Compound; Space group; Theory; Theoretical bandgap [eV]
KC₂N₂I; C2/m; HSE; 5.63